Computed values

Within PET-OMat-S (machine-learned potential), KHg4Bi3 (P4/mmm) is found to have a heat of formation of -0.05 eV/atom.
Within HSE06, ordered Cs0.75Na0.25Te (Immm) is found to have a heat of formation of -0.93 eV/atom.
NaLiMnS2 (Cm) was studied in r2SCAN, where its heat of formation equals -1.35 eV/atom.
Within MACE-MPA-0 (machine-learned potential), Gd2CoAl4Si2 (I4/mmm) is found to have a heat of formation of -0.63 eV/atom.
Within LDA, Mn2AgSnS4 (I-42m) (remark: doubtful: it includes the strain energy of another functional's geometry) is found to have a heat of formation of -0.32 eV/atom.
FeMn2Pt3 (P3m1) was studied in optPBE-vdW (remark: not the ground state; doubtful: it includes the strain energy of another functional's geometry), where its heat of formation equals -0.04 eV/atom.
Within SCAN+rVV10, Li2CdGeSe2Te2 (Ama2) (remark: doubtful: it includes the strain energy of another functional's geometry) is found to have a heat of formation of -0.57 eV/atom.
Gd3Pd6In2Sn3 (Pmmn) was studied in PBE+U, where its heat of formation equals -0.73 eV/atom.
Within TM, Zr6PdGa (Pm-3) is found to have a heat of formation of -0.32 eV/atom.
Mg3Pd4Ga2 (P-3m1) was studied in revTPSS (remark: doubtful: it includes the strain energy of another functional's geometry), where its heat of formation equals -0.64 eV/atom.
Cd4S2SeTe (P-4m2) was studied in r2SCAN, where its heat of formation equals -0.70 eV/atom.
Within r2SCAN, In2AlGa5P6Bi2 (Pm) is found to have a heat of formation of -0.26 eV/atom.
Within vdW-DF2, NbPt2 (Immm) is found to have a heat of formation of -0.67 eV/atom.
Within r2SCAN, In6GaAs6Sb (R3m) is found to have a heat of formation of -0.34 eV/atom.
Rh2CoGe (I4/mmm) was studied in r2SCAN (remark: doubtful: it relaxed to a cell whose proportions differ from the given one's by over 8%), where its heat of formation equals -0.30 eV/atom.
Within HSE06, UPd2Si2 (I4/mmm) (remark: doubtful: it includes the strain energy of another functional's geometry) is found to have a heat of formation of -0.92 eV/atom.